{"compound": "Rb2 Sc1 Se4 Y1", "space_group": "P2/m", "method": "r2SCAN+rVV10", "formation energy [eV per atom]": -1.95}
{"compound": "Ag1 F8 Fe2", "space_group": "C2/m", "method": "r2SCAN+U", "formation energy [eV per atom]": -2.20}
{"compound": "Br5 Cs2 In2", "space_group": "Ima2", "method": "r2SCAN+rVV10", "formation energy [eV per atom]": -1.36}
{"compound": "Ag2 Y1 Zn3", "space_group": "P6/mmm", "method": "r²SCAN", "formation energy [eV per atom]": -0.28}
{"compound": "Np1 Te6 Tl9", "space_group": "I4/m", "method": "r2SCAN+rVV10", "formation energy [eV per atom]": -0.52}
{"compound": "Rb1 S1 Tl1", "space_group": "Pnma", "method": "r2SCAN+rVV10", "formation energy [eV per atom]": -0.89}
{"compound": "Au1 Cu1 Y2", "space_group": "Fm-3m", "method": "r²SCAN", "formation energy [eV per atom]": -0.57}
{"compound": "Ag1 Ga1 Sr1", "space_group": "P63/mmc", "method": "r²SCAN", "formation energy [eV per atom]": -0.36}
{"compound": "Au2 Ge4 La3", "space_group": "C2/m", "method": "r²SCAN", "formation energy [eV per atom]": -0.93}
{"compound": "Ac2 Na3 Te6 U1", "space_group": "C2/m", "method": "r2SCAN+rVV10", "formation energy [eV per atom]": -1.48}
{"compound": "As2 Cs4 Na1 Rb1", "space_group": "P-6m2", "method": "r2SCAN+rVV10", "formation energy [eV per atom]": -0.45}
{"compound": "Ag1 O5 Se1 V1", "space_group": "Pbcm", "method": "r²SCAN", "formation energy [eV per atom]": -1.45}
{"compound": "Bi6 Ga1 Nb3 O18", "space_group": "P1", "method": "r²SCAN", "formation energy [eV per atom]": -2.01}
{"compound": "Bi1 Cl5 Cu1 K1", "space_group": "C2/c", "method": "r2SCAN+rVV10", "formation energy [eV per atom]": -1.34}
{"compound": "Ta4WRu3", "space_group": "I4/mmm", "method": "r²SCAN", "formation energy [eV per atom]": -0.35}
{"compound": "Hf1 Sb1", "space_group": "P63/mmc", "method": "r²SCAN", "formation energy [eV per atom]": -0.59}
{"compound": "Br8 Ga2 Ra1", "space_group": "C2/m", "method": "r2SCAN+rVV10", "formation energy [eV per atom]": -1.35}
{"compound": "Co6 Si6 Ti1", "space_group": "P6/mmm", "method": "r²SCAN", "formation energy [eV per atom]": -0.44}
{"compound": "Pt6Sn2B", "space_group": "C2/m", "method": "r²SCAN", "formation energy [eV per atom]": -0.33}
{"compound": "Ba3 Hf1 Mn2 O9", "space_group": "P63/mmc", "method": "r2SCAN+U", "formation energy [eV per atom]": -2.96}
{"compound": "Al2 Ge1 Te4", "space_group": "I-4", "method": "r2SCAN+rVV10", "formation energy [eV per atom]": -0.30}
{"compound": "Ta4Nb2Zn3C3", "space_group": "C2/c", "method": "r²SCAN", "formation energy [eV per atom]": -0.45}
{"compound": "Hf1 Hg1 S2", "space_group": "R3m", "method": "r2SCAN+rVV10", "formation energy [eV per atom]": -1.31}
{"compound": "Ag2CuPuCl8", "space_group": "P-1", "method": "r2SCAN+rVV10", "formation energy [eV per atom]": -1.29}